Computed values

We ran HSE on monoclinic SiO2 in #5 and found that its shortest center-to-vertex distance in the Si coordination polyhedron is 1.607 Å and its maximum first-shell bond length around silicon is 1.610 Å.